1. BiNi$_{7}$S$_{16}$ (#148): r2SCAN, harmonic r2SCAN frequency of the lowest optical mode at Γ (negative values denote imaginary frequencies) 69 1/cm, largest vibrational wavenumber at the Brillouin-zone centre (r2SCAN, LO shift omitted) 467 1/cm, lowest phonon frequency at cell-doubling wave vectors from r2SCAN (negative values denote imaginary modes) 58 1/cm, max. imag. phonon freq. (r2SCAN, listed as negative, 0 if none) 0 1/cm, ω$_{max}$ (r2SCAN) 467 1/cm, mode-averaged phonon frequency ω$_{avg}$ from the r2SCAN meta-GGA 224 1/cm
2. MgGeAs2 (I-42d): HSEsol formation energy from the elements -0.33 eV per atom
3. SrGdBi (#139): LDA (remark: the magnetic order is undecided) max. atomic moment 7.26 Bohr magnetons, magnetisation μ$_{0M}$ 0.92 T, abs(P(E$_{F}$)) 4 %, energetic preference for ferromagnetism over the lowest-lying alternative ordering 3 meV per magnetic atom
4. Nd2Co2Al (Immm), (001) surface: r²SCAN (remark: on (001), next to Al, Co and Nd) kinetic barrier to dissociation of surface-bound N$_{2}$ with the r2SCAN meta-GGA 0.71 eV, E$_{FS}$(N$_{2}$ dissociation, adjacent fragments, r²SCAN) -1.67 eV, E$_{TS}$ for N$_{2}$ dissociation in r2SCAN -0.123 eV
5. ordered Cd$_{0.5}$Zn$_{0.5}$Te (#122), neutral v$_\text{Zn}$, Zn-rich limit: r2SCAN+rVV10 E$_{form}$ 2.61 eV
6. Fe$_{5}$Cr(PO$_{4}$)$_{6}$ (#1): r2SCAN+U formation energy from the elements -2.23 eV per atom
7. Y12SnSi4S28 (P1): r2SCAN+rVV10 net spin moment 0.00 μB per atom
8. Ga2SiTe (I-42d), Mo on Ga's site: the study of a defect in HSE06 (with r2SCAN's lattice and size correction) depth of the defect donor level from the conduction band edge (HSE06 hybrid functional) 0.94 eV, E$_{A}$ − E$_{VBM}$ of the defect (HSE06) 1.10 eV, HSE06 ionization energy of the deepest defect level, measured from the nearer band edge 0.52 eV
9. ordered Ge$_{0.25}$Si$_{0.75}$Te (#221): r2SCAN+rVV10 shear modulus μ 46 GPa, Young's modulus of elasticity 107 GPa
10. BaSc$_{2}$Te$_{4}$ (#62): G0W0 with the Wannier-Mott model (from r2SCAN) (remark: with the binding by the Wannier-Mott model) calculated G0W0+BSE optical gap 1.42 eV, energy of the lowest-lying direct excitonic state at the G₀W₀+BSE level 1.42 eV
11. HfTiN2 (R-3m): r²SCAN average volume per atom 10.6 Å³ per atom
12. thortveitite-type In$_{2}$Ge$_{2}$O$_{7}$: HSE06 calculated VBM–CBM gap 3.86 eV [observed: band gap = 4.43 eV]
13. Ta$_{2}$CuGa$_{3}$ (#194): GGA-PBEsol shear modulus μ 106 GPa, Young's modulus of elasticity 267 GPa
14. AgZn$_{2}$GaSe$_{4}$ (#121): NEVPT2 Co²⁺ ⁴A_2 → ⁴T_1(F) transition energy 0.791 eV, energy of the ⁴T_1(⁴P) absorption band of Co²⁺ 2.33 eV
15. HfZrO (#14), neutral v$_\text{O}$: r²SCAN net moment change per monovacancy (ΔM$_{vac}$) 0.00 Bohr magnetons
16. Mn2Ge (Pnma): r²SCAN net spin moment 0.00 μB per atom
17. Gd$_{3}$AlO$_{6}$ (#36), (110) surface: r2SCAN+rVV10 VBM depth below vacuum 5.13 eV
18. zinc-blende BeSe (#216): r2SCAN+rVV10 average volume per atom 17.2 Å³ per atom
19. Sc$_{4}$Bi$_{3}$Te (#65), O$_\text{i}$: r2SCAN+rVV10 (remark: sensitive to the k-mesh) binding energy (BE) of one additional O atom 3.77 eV
20. Cr3GaC2 (P63/mmc), (10-10) surface: r²SCAN non-dissociative H$_{2}$O adsorption energy with the r2SCAN functional -0.67 eV
21. Rh3BSb (P63/m), (10-12) surface: r²SCAN γ$_{surf}$ 1.60 J/m²
22. ZrFeP (Pnma), (112) surface, no spin: GGA-PBEsol vacuum work function 4.01 eV
23. In$_{31}$OsTe$_{16}$S$_{32}$ (#8), (20$\bar{1}$) surface: r2SCAN+rVV10 γ$_{surf}$ 0.57 J/m²
24. In3SbS2 (Immm), (011) surface: r²SCAN (remark: on (011), O next to In, H to S, at a higher saddle than the lowest, with the bond at 1.48 Å) E$_{TS}$ for H$_{2}$O dissociation in r2SCAN 0.453 eV